4H-CSi (P6$_3$mc), C-Mg pair ($\mathrm{C_{Si}}$–$\mathrm{Mg_{Si}}$), 4H polytype, charge -1, spin 1/2, on the quasi-cubic site of Si and the quasi-cubic site of Si, about C1 symmetry, nucleus: C with 4 Si at 1.88 to 1.90 Å, 2.91 Å from the atom with the most spin by r²SCAN on HSE06 geometries → Voronoi spin population of the atom 0.043 electrons
thermal atomic layer deposition of Ir on Ir(100) from Ir(CH$_2$CHCH$_2$)(CO)$_3$ and O$_3$, with Ir(CH$_2$CHCH$_2$)(CO)$_3$ dosed first, doses: 10 Pa for 2 s then 100 Pa for 10 s, with 5 s purges by a mean-field microkinetic model on r²SCAN+rVV10//rev-vdW-DF2 (worse than guessing on published processes) (remark: this model missed its lab check; the precursor already loosens a ligand as it lands; the model has no sink for the precursor's carbon, so any that stays limits growth; self-limited growth) → net Ir gain per ALD cycle at a substrate temperature of 200 °C 5.0 atoms/nm², net Ir gain per ALD cycle at a substrate temperature of 300 °C 5.9 atoms/nm²
AlCl3* + CuCl* → AlCl4* + Cu* reaction on η2-phase CuAl(001) (Al/Cu-terminated, b < c < a) by rev-vdW-DF2 (remark: this method puts whole depositions too far uphill) → ΔE$_{rxn}$ (species adsorbed separately) 0.51 eV
breakup of surface-bound SiHCH3 into an adsorbed SiCH3 fragment and one hydrogen adatom on the scandium/silicon-terminated (010) face of ScSi (c the shortest axis, b the longest) by r²SCAN+rVV10//rev-vdW-DF2 (remark: the same calculation in rev-vdW-DF2 missed its lab check) → intrinsic activation energy of the surface step, from the adsorbed reactant 0.49 eV
ordered Mg$_{0.5}$Zn$_{0.5}$Se (P-4m2), Cr in an interstitial position, ordered alloy by DD-RSH-CAM → d$_{min}$(Cr–Se), q = +2 2.65 Å, d$_{min}$(Cr–Se), q = +1 2.55 Å
gas-phase ion-pair formation e⁻ + TaO(OH)(OtBu)2 → TaO(OtBu)2⁺ + OH⁻ + e⁻ by ωB97M-V//ωB97X-D3(BJ) (remark: not checked against measurements) → reaction threshold energy from thermochemistry at 0 K 10.75 eV
(10-14) facet of MnCl$_2$, reaction Mn* + 2 Cl* + 2 Hacnac(g) → Mn vacancy + Mn(acnac)2(g) + 2 HCl(g) (acnac = 4-iminopent-2-en-2-olate) at a top Mn atom (originally bonded to 5 Cl), 1.58 nm² slab cell by rev-vdW-DF2//r²SCAN+rVV10 (remark: r2SCAN+rVV10 missed its lab check on which materials etch; a structure isn't fully relaxed; another spin state is close in energy) → overall energy of reaction per atom etched 2.14 eV
reaction of AlF$_3$ with HBr to form AlBrF$_2$ and HF in the gas phase by CCSD(T)//ωB97X-D3(BJ) → Δ$_r$H(298 K) 27.8 kJ mol⁻¹